Calculated properties

the reaction CH3CHCH2* → CH2CHCH2* + H* on MnP-type RhSi(011) by non-spin-polarized r2SCAN+rVV10//rev-vdW-DF2 (remark: the same calculation in rev-vdW-DF2 missed its lab check; these minima needn't be the lowest) => forward activation energy from the local minimum immediately preceding the transition state 0.217 eV, reverse activation barrier from the local minimum immediately after the transition state 0.396 eV
clean W(110) surface, reaction HfCp(OMe)3 → Hf(C5H5)(OMe)2* + OMe* (HfCp(OMe)3 = (cyclopentadienyl)trimethoxohafnium) at a full inhibitor layer of acetic acid (bound by AcOH → C2H3O2* + ½ H2; 7.4 per nm²), less one molecule per cell,, in-plane cell area 1.48 nm², pressure of the gas 10 Pa by transition-state theory on r2SCAN+rVV10 (remark: not checked against measurements; from a constrained structure, not a true saddle; the inhibitors move aside, over an unknown barrier; with estimated vibrations) => base-10 logarithm of the Arrhenius A factor for reaction from the adsorbed precursor state in s⁻¹ at 250 °C 8.2, log10 of the rate constant from the adsorbed state in s⁻¹ at 250 °C -24.8
Si (Fd-3m) with Ge on 0.781% of the Si sites (3.9×10²⁰ cm⁻³), periodic array of neutral dopants, at the undoped r2SCAN lattice by r²SCAN (remark: not checked against measurements) => computed lattice-strain contribution to the doping-induced band gap change 0.002 eV
InMe3 adsorbed on Mo(110), with half a layer of O in threefold hollows (2×1), 0.89 intact molecules per nm² by vdW-DF2 (remark: not checked against measurements; at best metastable, as a reacted form is lower in r2SCAN+rVV10) => Ead (negative values indicate attraction to the surface) -0.73 eV
surface reaction AlClI* → AlCl* + I* on the Al-terminated γ-TiAl(110) surface by RPBE//rev-vdW-DF2 => intrinsic activation energy of the surface step, from the adsorbed reactant 0.22 eV
gas-phase negative ion formation via e⁻ + CFClI₂ → CFClI⁻ + I by CCSD(T)//ωB97X-D3(BJ) (remark: not checked against measurements) => Eth (thermochemical, 0 K) -0.51 eV
gas-phase reaction Al(N(CH3)2)3 → Al(N(CH3)2) + CH3N(CH3)N(CH3)CH3 by r2SCAN+rVV10//PBE0-D3(BJ) (remark: not checked against measurements) => reaction enthalpy ΔrH at T = 298 K 368.8 kJ mol⁻¹
rutile TiO2 with 2 B for Ti and 1 O vacancy in 8 formula units, lowest arrangement found, stress-free, space group P1, the ideal rutile cell's axes a ≤ b, single domain at 0 K and fixed strain by GGA-PBEsol (remark: the same calculation in r2SCAN+rVV10 missed its lab check; the rutile cell is probably only metastable; the cell is polar, so this may be a frozen ferroelectric's response; undoped rutile TiO2 comes out much too soft) => secant permittivity along c between ±1 MV/cm 41.9, induced polarization P_ind at E = 1 MV/cm (along c, stiffer polarity) 3.58 μC/cm2, Wst at 1 MV/cm (along c, stiffer sense) 1.76 J/cm³, P(1 MV/cm) − P(0) along c in the softer sense 3.67 μC/cm2, ESD at 1 MV/cm (along c, softer polarity) 1.83 J/cm³
cubic gallium arsenide, substitutional Pt impurity at the Ga site (Pt_Ga), M_tot = 0 μ_B at q = -1, M_tot = 1 μ_B at q = -2 by DD-r2SCAN (remark: the spin is unsure; a lower electronic state was found; such values missed their lab check) => Franck–Condon shift dFC in charge state -1, from the geometry of charge state -2 0.22 eV, HR factor, q = -1, starting at the q = -2 geometry 21, effective phonon frequency ħΩ for charge state -1 in the -1/-2 configuration coordinate diagram 10 meV, Franck–Condon shift dFC in charge state -2, from the geometry of charge state -1 0.18 eV, HR factor, q = -2, starting at the q = -1 geometry 21, effective phonon frequency ħΩ for charge state -2 in the -1/-2 configuration coordinate diagram 8 meV
the reaction AlH(CH3)2* + RhCl(PF3)2* → AlH(CH3)2Cl* + Rh(PF3)2* on Al/Rh-terminated RhAl(110) by rev-vdW-DF2 (remark: this method puts whole depositions too far uphill; a bond is so stretched that an adsorbate may be little more than its pieces) => reaction energy relative to isolated adsorbed species, without coadsorbate interactions -0.91 eV
gaseous Ti(NH2)(NMe2)⁻, doublet, anion of: amido(dimethylamido)titanium by r2SCAN-D4//ωB97X-D3(BJ) => electronic energy of the quartet relative to the doublet 0.24 eV
atomic Ta adsorbed on N-terminated ε-TaN(10-11) by rev-vdW-DF2 (remark: this method missed its lab check) => formation energy relative to the Ta bulk phase 1.60 eV
I⁻ production by DEA to gas-phase ZnI₂ with ZnI as the neutral fragment by CCSD(T)//ωB97X-D3(BJ) (remark: not checked against measurements) => Eth (thermochemical, 0 K) 0.28 eV
Si* + NbI₅* → SiI* + NbI₄* on Si-terminated NbSi₂(101̄2) by optB88-vdW//rev-vdW-DF2 (remark: the same calculation in rev-vdW-DF2 missed its lab check; only an estimate, as no saddle converged) => Ea relative to separately adsorbed reactants 0.60 eV
amorphous oxide of In and Zn in the atomic ratio 1:2, O atom (bonded to 2 In and 2 Zn at 2.04 to 2.13 Å) (the lower in coupling of 2 such), defect-free, melt-quenched sample 2 by r2SCAN with semicore states (remark: such values missed their lab check; a learned potential made the glass) => NQCC C_Q for ¹⁷O 0.80 MHz
Ca₃Rh₈B₆ [Fmmm, #69], relaxed using the r2SCAN functional, a the shortest axis and c the longest by r²SCAN => ballistic-limit conductance per cross-sectional area, current crossing the (111) plane 0.354 ×10¹⁵ S/m²